compound	space group	experiment	method	result
fcc hafnium	-	Hf (P63/mmc): Poisson's ratio 0.29 (298 K); Hf (hcp, P63/mmc): longitudinal speed of sound 3.671 km/s (293 K), transverse speed of sound 2000 m/s	AM05	elastic constant C44 71.82 GPa; Drude plasma energy (mean over directions) 6.676 eV; resistivity times mean free path, ρλ (mean over directions) 5.862 10⁻¹⁶ Ω m²; Poisson's ratio (Hill average) 0.320; longitudinal speed of sound in a polycrystal 3.576 km/s; transverse speed of sound in a polycrystal 1.839 km/s
Li₉Ge₄	P6₃/mmc, #194	-	PET-OMAD-S (machine-learned potential)	elastic constant C44 20.40 GPa; Poisson's ratio (Hill average) 0.213; longitudinal speed of sound in a polycrystal 4.771 km/s; transverse speed of sound in a polycrystal 2.882 km/s; elastic Debye temperature 382.8 K
Ga2PSb	P-4m2	-	PBE	elastic constant C44 44.59 GPa
MoPb2	P6222	-	r2SCAN	elastic constant C44 47.17 GPa; Poisson's ratio (Hill average) 0.307; longitudinal speed of sound in a polycrystal 3.510 km/s; transverse speed of sound in a polycrystal 1.851 km/s; elastic Debye temperature 219.6 K